[PBEsol] PtAuAg10 in Cm, +0.8% [010] uniaxial strain: average DOS within approximately ±0.4 eV of the Fermi level = 0.295 states/eV per atom, E_strain = 0.565 meV per atom, applied uniaxial stress (σ > 0 for tension) = 1.236 GPa
[r2SCAN] MgTiO3 perovskite in Pnma: GH = 117.3 GPa, E_Hill = 294.6 GPa, polycrystalline Poisson's ratio ν (Hill average) = 0.256, aggregate compressional wave velocity VP = 9.382 km s⁻¹, shear sound speed (polycrystalline) = 5.376 km s⁻¹ [experiment: MgTiO3 (ilmenite structure, R-3): longitudinal speed of sound 8.38 km/s (polycrystal), transverse speed of sound 4.49 km/s (polycrystal)]
[TM] CrPt4Ni3 in I4/mmm, -3.6% [001] uniaxial strain: average DOS within approximately ±0.2 eV of the Fermi level = 1.163 states/eV per atom, spin polarization near the Fermi level = -16.99 %, maximum local spin moment = 2.268 μ_B
[r²SCAN+SOC] Nb4Al3Mo2 in P-3m1: calculated VBM–CBM gap = 0.00 eV